{"formula": "ZrRhPtGa", "sg": "I-4m2", "xc": "r²SCAN", "ωp [eV]": 2.45, "root-mean-square Fermi velocity [×10⁵ m/s]": 5.42, "resistivity–mean free path product (ρλ) [×10⁻¹⁶ Ω m²]": 47.1, "plasma frequency along the direction where it is lowest [eV]": 1.87, "maximum plasma frequency [eV]": 3.31, "product of bulk resistivity and mean free path (ρ0λ) along the optimal axis [×10⁻¹⁶ Ω m²]": 28.4}
{"formula": "SrMg3Cu2 intermetallic", "sg": "P6/mmm, #191", "xc": "r²SCAN", "ωp [eV]": 4.82, "root-mean-square Fermi velocity [×10⁵ m/s]": 6.63, "resistivity–mean free path product (ρλ) [×10⁻¹⁶ Ω m²]": 15.2, "plasma frequency along the direction where it is lowest [eV]": 3.90, "maximum plasma frequency [eV]": 6.27, "product of bulk resistivity and mean free path (ρ0λ) along the optimal axis [×10⁻¹⁶ Ω m²]": 9.61}
{"formula": "NbCoGa5 intermetallic", "sg": "P4/mmm, #123", "xc": "r²SCAN", "ωp [eV]": 4.83, "root-mean-square Fermi velocity [×10⁵ m/s]": 5.56, "resistivity–mean free path product (ρλ) [×10⁻¹⁶ Ω m²]": 13.2, "plasma frequency along the direction where it is lowest [eV]": 3.29, "maximum plasma frequency [eV]": 5.43, "product of bulk resistivity and mean free path (ρ0λ) along the optimal axis [×10⁻¹⁶ Ω m²]": 10.5}
{"formula": "Mn4GaAl5", "sg": "C2/m", "xc": "r²SCAN", "ωp [eV]": 3.96, "root-mean-square Fermi velocity [×10⁵ m/s]": 4.74, "resistivity–mean free path product (ρλ) [×10⁻¹⁶ Ω m²]": 16.5, "plasma frequency along the direction where it is lowest [eV]": 2.80, "maximum plasma frequency [eV]": 4.43, "product of bulk resistivity and mean free path (ρ0λ) along the optimal axis [×10⁻¹⁶ Ω m²]": 13.0}
{"formula": "TiPd6Ag intermetallic", "sg": "P4/mmm, #123", "xc": "r²SCAN", "ωp [eV]": 4.30, "root-mean-square Fermi velocity [×10⁵ m/s]": 3.81, "resistivity–mean free path product (ρλ) [×10⁻¹⁶ Ω m²]": 11.8, "plasma frequency along the direction where it is lowest [eV]": 4.01, "maximum plasma frequency [eV]": 4.44, "product of bulk resistivity and mean free path (ρ0λ) along the optimal axis [×10⁻¹⁶ Ω m²]": 11.8}
{"formula": "thorium bismuth nitride Th3Bi2N2", "sg": "C2/m, #12", "xc": "r²SCAN+rVV10", "ωp [eV]": 0.54, "root-mean-square Fermi velocity [×10⁵ m/s]": 3.30, "resistivity–mean free path product (ρλ) [×10⁻¹⁶ Ω m²]": 578, "plasma frequency along the direction where it is lowest [eV]": 0.20, "maximum plasma frequency [eV]": 0.75, "product of bulk resistivity and mean free path (ρ0λ) along the optimal axis [×10⁻¹⁶ Ω m²]": 322}
{"formula": "MnNiPdAl intermetallic", "sg": "I-4m2, #119", "xc": "r²SCAN", "ωp [eV]": 6.75, "root-mean-square Fermi velocity [×10⁵ m/s]": 7.94, "resistivity–mean free path product (ρλ) [×10⁻¹⁶ Ω m²]": 9.30, "plasma frequency along the direction where it is lowest [eV]": 6.06, "maximum plasma frequency [eV]": 7.97, "product of bulk resistivity and mean free path (ρ0λ) along the optimal axis [×10⁻¹⁶ Ω m²]": 6.15}
{"formula": "Ca4PtBiO", "sg": "I4mm", "xc": "r²SCAN+rVV10", "ωp [eV]": 2.36, "root-mean-square Fermi velocity [×10⁵ m/s]": 3.70, "resistivity–mean free path product (ρλ) [×10⁻¹⁶ Ω m²]": 35.7, "plasma frequency along the direction where it is lowest [eV]": 1.02, "maximum plasma frequency [eV]": 2.80, "product of bulk resistivity and mean free path (ρ0λ) along the optimal axis [×10⁻¹⁶ Ω m²]": 26.2}
{"formula": "La4RuPd intermetallic", "sg": "C2/c, #15", "xc": "r²SCAN", "ωp [eV]": 2.02, "root-mean-square Fermi velocity [×10⁵ m/s]": 2.25, "resistivity–mean free path product (ρλ) [×10⁻¹⁶ Ω m²]": 29.5, "plasma frequency along the direction where it is lowest [eV]": 1.86, "maximum plasma frequency [eV]": 2.20, "product of bulk resistivity and mean free path (ρ0λ) along the optimal axis [×10⁻¹⁶ Ω m²]": 25.7}
{"formula": "Pd6Ag5Au intermetallic", "sg": "C2/m, #12", "xc": "r²SCAN", "ωp [eV]": 5.63, "root-mean-square Fermi velocity [×10⁵ m/s]": 6.15, "resistivity–mean free path product (ρλ) [×10⁻¹⁶ Ω m²]": 10.9, "plasma frequency along the direction where it is lowest [eV]": 5.38, "maximum plasma frequency [eV]": 5.76, "product of bulk resistivity and mean free path (ρ0λ) along the optimal axis [×10⁻¹⁶ Ω m²]": 9.66}
{"formula": "Zr8Co3Zn intermetallic", "sg": "C222, #21", "xc": "r²SCAN", "ωp [eV]": 2.13, "root-mean-square Fermi velocity [×10⁵ m/s]": 1.72, "resistivity–mean free path product (ρλ) [×10⁻¹⁶ Ω m²]": 20.4, "plasma frequency along the direction where it is lowest [eV]": 2.01, "maximum plasma frequency [eV]": 2.32, "product of bulk resistivity and mean free path (ρ0λ) along the optimal axis [×10⁻¹⁶ Ω m²]": 17.6}
{"formula": "iron monoboride", "sg": "Cmcm, #63", "xc": "r²SCAN", "ωp [eV]": 5.44, "root-mean-square Fermi velocity [×10⁵ m/s]": 4.46, "resistivity–mean free path product (ρλ) [×10⁻¹⁶ Ω m²]": 8.07, "plasma frequency along the direction where it is lowest [eV]": 4.89, "maximum plasma frequency [eV]": 6.17, "product of bulk resistivity and mean free path (ρ0λ) along the optimal axis [×10⁻¹⁶ Ω m²]": 5.96}